- low-cristobalite SiO$_2$(101) with 4.9 single silanol groups per square nanometre, reaction O-Sb(NMe2)2* + H2O + H2O → O-Sb(NMe2)(OH)* + HNMe2 + H2O (co-reactant's ligand exchange; following O-H* + Sb(NMe2)3 → O-Sb(NMe2)2* + HNMe2; the grafted Sb is bonded to one O of the surface), 1.63 nm² cell: r2SCAN+rVV10 (remark: this method missed its lab check on barriers) E$_a$ (relative to the adsorbed state) 0.43 eV, apparent activation energy (TS relative to the separated reactants) -0.75 eV, backward barrier from the adsorbed products 0.41 eV, overall energy barrier including desorption (largest rise from any state to a later one) 1.00 eV
- β-Si$_3$N$_4$ (0001) slab, Si-H coverage 6.0 nm⁻² and NH coverage 6.0 nm⁻², etch step (*N)2(*NH)SiH + HF(g) + NH3(g) → (*N)(*NH)SiHF + *NH + NH3(g) (HF breaking the Si-N back bond (to *N), with NH3 as the proton's relay), 1.50 nm² cell: HSE06-D3(BJ)//r2SCAN+rVV10 with a ωB97M-V cluster correction (remark: r2SCAN+rVV10 missed its lab check on barriers) forward barrier from the adsorbed state 1.17 eV, E(TS) − E(separated reactants) 0.15 eV, backward barrier from the surface-bound products 0.45 eV
- otherwise bare Ge(001)-(2×1), reaction NH* → N* + H* (decomposition of an adsorbed fragment; the group's H moves to a surface Ge atom that is bonded to its site) bridging neighbouring atoms of two dimers in one row (Ge and Ge), 2.56 nm² cell: rev-vdW-DF2//r2SCAN+rVV10 (remark: r2SCAN+rVV10 missed its lab check on barriers; the surface rearranged as it relaxed) activation energy barrier (E$_a$) 2.18 eV, energy barrier of the reverse step 1.13 eV
- F/Si$_{0.5}$Ge$_{0.5}$(100)-(2×1) at a coverage of one F on each dimer atom, etch step (*GeF)(*Si)2SiF + H(g) → (*Si)2SiHF + *GeF• (H• breaking the Si-Ge dimer bond, from the Si side), at a site with one Si that starts bonded to F at 1.60, Si at 2.35, Si at 2.36 and Ge at 2.47 Å, whose 2.47 Å bond breaks, 1.22 nm² cell: r2SCAN+rVV10 (remark: this method missed its lab check on barriers; for an etchant aimed at that atom, though a free one may go elsewhere; no saddle was found; one random arrangement of the alloy; semilocal DFT tends to lower or remove radicals' barriers) activation energy E$_a$ referenced to the path's starting point 0.00 eV